Simulation summary

r2SCAN+U predicts that PbCu2O2 [C2/c] (temperature: 300) has a largest principal value of the r2SCAN+U BTE lattice thermal conductivity tensor at room temperature of 3.38 W/(m·K), an orientation-averaged κph at room temperature with all elements monoisotopic (Boltzmann transport, r2SCAN with a Hubbard U correction) of 2.86 W/(m·K), a four-phonon contribution to the total scattering rate of heat-carrying phonons at room temperature (BTE, r2SCAN+U) of 20.6 %, a thermal-conductivity-weighted median phonon mean free path Λ50 at room temperature (Boltzmann transport, r2SCAN with Hubbard U) of 19.4 nm, a BTE-calculated LTC along the a axis at room temperature using r2SCAN+U of 2.76 W/(m·K) and a κ_lat,b (300 K, BTE, r²SCAN+U) of 2.54 W/(m·K). r²SCAN gives La2Bi2Ti2O3 [I4/mmm] a LSPR quality factor −ε′/ε″ (λ = 633 nm) of 0.00, a spectral reflectance at 633 nm of 37 %, an average interband ε2 from 800 to 2500 nm of 12.3, an average C_abs/V of a small sphere in water (λ = 700–1350 nm) of 5.5 μm² per μm³ and an average C_abs/V of a small sphere in water (λ = 400–700 nm) of 11.1 μm² per μm³. r²SCAN predicts that NiPdP4 [P2/m] (spin-orbit: if heavy) has a r2SCAN resistivity of a square wire of width 8 nm at room temperature, including any spin-orbit correction of 46.5 μΩ·cm. r2SCAN+rVV10 predicts that Y3AlTe4Se2 [Cmc21] has an E_form of -1.53 eV/atom. r2SCAN's bands fitted to HSE06's (with spin-orbit coupling) predicts that ordered Cd0.5Zn0.5AsP [C2221] (temperature: 600, bands: hse06, carriers: electrons, doping: 19) has an electronic band gap used (HSE06 hybrid functional, spin-orbit effects included) of 1.38 eV. r²SCAN predicts that the (001) surface of NdOCl [P4/nmm] has a surface energy γ of 0.26 J m-2. r2SCAN+rVV10 predicts that Rb7Th2PSe10 [Cm] has a net spin moment of 0.00 Bohr magnetons per atom. Boltzmann equation in PET-MAD, on a structure that the potential relaxed and DFT didn't gives Cs2Te3 [Cmc21] (temperature: 300) a MLIP-predicted mean relative line width of the phonon modes at room temperature from the Peierls-Boltzmann equation of 5.35 %.